Computed values

Compound  Symmetry  Case  Method  Remark  Result
1T-VSe2  P-3m1  Pb atom occupying a vanadium lattice site, 11.1% Pb-doped  optPBE-vdW  -  electronic DOS in a window of about ±0.4 eV centered on the Fermi energy 0.726 states/eV per atom; total spin magnetic moment of the cell 0.001 μ_B; maximum local spin moment 0.003 μ_B
FeCo2Al3  P4/mmm  (101) surface, 5.4 Å film  PBEsol  -  electronic DOS in a window of about ±0.2 eV centered on the Fermi energy 0.850 states/eV per atom; spin polarization near the Fermi level -35.15 %; maximum local spin moment 1.905 μ_B
KNaAl2Si2  P4mm  neutral Na vacancy, cell size N_atoms = 48  PBEsol  doubtful  total spin magnetic moment of the cell 0.249 μ_B; maximum local spin moment 0.018 μ_B
WAl12  Im-3  Ti substituting for Al, 8.33% Ti  HSE06  -  electronic DOS in a window of about ±0.4 eV centered on the Fermi energy 0.366 states/eV per atom
Au3AgSn3  R-3  -  HSE06  -  volume per atom 24 Å³/atom
(110) In6GaBi2 surface  C2/m  thickness t = 9.3 Å  r2SCAN  -  vacuum work function 4.0 eV
La6Ir2CoAu  R3  Ag atom occupying an Ir lattice site (next to 1 Au and 6 La), 1/6 substitution  MGGAC  -  electronic DOS in a window of about ±0.4 eV centered on the Fermi energy 0.880 states/eV per atom
Fe3Co5  I4/mmm  -  MEAM (force field)  doubtful: it relaxed to a cell whose proportions differ from the given one's by over 8%  volume per atom 11 Å³/atom
LiTiNO  Pmmn  neutral Li-on-Ti antisite, cell size N_atoms = 32  HSE06  doubtful: a missing or small moment may come from starting with too little spin, or none  calculated widest band gap in the vicinity of the Fermi level 2.069 eV; total spin magnetic moment of the cell 0.000 μ_B; maximum local spin moment 0.000 μ_B
ScCu5Sn2  P4/mmm  Hf atom occupying a Sc lattice site, 1/4 substitution  vdW-DF2  -  electronic DOS in a window of about ±0.4 eV centered on the Fermi energy 0.313 states/eV per atom
Sc5RhAu4  P4/mmm  neutral Au vacancy (14-fold site), 40-atom simulation cell, with respect to the elemental phases  SevenNet-0 (machine-learned potential)  -  E_f 1.6 eV
Y4CSeS2  P2/m  B atom occupying a S lattice site (site 2 of 2), 1/8 substitution  r2SCAN  -  electronic DOS in a window of about ±0.4 eV centered on the Fermi energy 0.248 states/eV per atom
MnN  Fm-3m  Cl atom occupying a N lattice site, 1/16 substitution  PBEsol+DMFT  not the ground state  largest persistent d-electron local moment in the paramagnet 3.400 μ_B; maximum instantaneous local moment of a d shell 3.630 μ_B
MoWRh4  P-1  -  r2SCAN  -  mass density 13.46 g/cc; ⟨d_NN⟩ 2.691 Å; unit-cell edge length a 5.163 Å; unit-cell parameter b 5.163 Å; unit cell dimension c 7.230 Å; average distance from Mo to its 12 nearest neighbors 2.718 Å
Ba4Sr3Ca2  C2/m  -  PET-MAD-S 1.6 (machine-learned potential)  -  min. optical phonon freq. at Γ (imag. as negative) 36.86 1/cm
TaPt2S3Se3  Cm  2D form, 1-layer  rVV10  -  formation energy from the elements -0.4 eV atom⁻¹
(110) Ag2Cu7 surface  I4/mmm  thickness t = 5.8 Å  r2SCAN+SOC  doubtful: it includes the strain energy of another functional's geometry  γ_surf 1.4 J m⁻²
Ge2STe  R3m  Bi substituting for Te, 14.3% Bi  WC  -  calculated widest band gap in the vicinity of the Fermi level 0.322 eV; calculated gap between the highest occupied and lowest unoccupied levels 0.000 eV
(11-20) Ta2W3Mo4 surface  P-3m1  thickness t = 4.5 Å  r2SCAN  -  vacuum work function 4.5 eV
Ni7PdAu6Al2  C2  -  PET-OMat-S (machine-learned potential)  -  formation energy from the elements -0.2 eV atom⁻¹
(100) NbW4Mo2 surface  Fmm2  thickness t = 7.9 Å  HSE06  doubtful: it includes the strain energy of another functional's geometry  γ_surf 4.0 J m⁻²
(001) BaSiSe3 surface  C2/m  thickness t = 16.0 Å  vdW-DF3-opt1  doubtful: it includes the strain energy of another functional's geometry  γ_surf 0.3 J m⁻²
stannite MgCu2SnSe4  -  neutral Sn vacancy, 32-atom simulation cell, with respect to the elemental phases  PBEsol+D3  doubtful: it includes the strain energy of another functional's geometry  E_f 3.7 eV
(010) InPd4Sb3 surface  Imm2  thickness t = 11.2 Å  MACE-MPA-0 (machine-learned potential)  -  γ_surf 0.9 J m⁻²
NaCoNi2O6  C2/m  N substituting for O (site 1 of 2), 1 in 30  PBEsol+DMFT  -  largest persistent d-electron local moment in the paramagnet 0.679 μ_B; maximum instantaneous local moment of a d shell 1.515 μ_B
Ti3Si5C8  Pm  P atom occupying a C lattice site (site 3 of 8), 1/16 substitution  revPBE0  -  total spin magnetic moment of the cell 1 μ_B; maximum local spin moment 0.273 μ_B
Ga4Se3S  C2/m  neutral Se-on-Ga antisite (site 4 of 4), 32-atom simulation cell, with respect to the elemental phases  HSE06+D3(BJ)  doubtful: it includes the strain energy of another functional's geometry  E_f 2.8 eV
CaMgAu4In2  R-3m  (11-20) surface, 9.5 Å film  r2SCAN  -  calculated band-gap energy 0.0 eV
TaPtS2Se2  P3m1  Nb atom occupying a Ta lattice site, 1/4 substitution  rVV10  -  energy of substitution -0.2 eV
kesterite-type Cu2ZnSnS4  -  Co atom occupying a Zn lattice site, 1/4 substitution  PBEsol  -  calculated gap between the highest occupied and lowest unoccupied levels 0.056 eV
Zr5Ti3N4  Pmm2  neutral interstitial O atom, 36-atom simulation cell, with respect to the elemental phases  LDA  doubtful: it includes the strain energy of another functional's geometry  E_f -5.4 eV
Sc6InN7  R-3  neutral H interstitial, 28-atom cell, from the pure elements  PBEsol  -  E_f 1.1 eV